Computed values

Within r2SCAN+rVV10, the etch step (*Si)(*SiH)2Si(OH) + HF(g) → (*Si)(*SiH)SiF(OH) + *SiH2 (HF breaking the Si-Si chain bond) on H-terminated Si(110) (one H per surface Si atom) (A_cell = 1.25 nm²) is found to have a change in outward dipole moment per cell from the initial surface to the transition state of -0.03 e Å, a Hirshfeld partial charge on the reacting fluorine in the transition state of -0.21 e, a Hirshfeld partial charge on the reacting hydrogen in the transition state of 0.02 e and a μ⊥(products adsorbed) − μ⊥(initial surface) per cell, positive toward the vacuum of 0.04 e Å. Within r2SCAN+rVV10, the reaction BCl3 → BCl2* + Cl* (dissociative adsorption) on bare α-quartz SiO2(0001), closed by siloxane bridges (1.44 nm² cell) is found to have a change in outward dipole moment per cell from the initial surface to the transition state of -0.15 e Å.